Formula & Symmetry & Method & E_form [eV per atom] \\
\hline
Mg2Rh2PdZn5 & P4/mbm, No. 127 & r²SCAN & -0.4 \\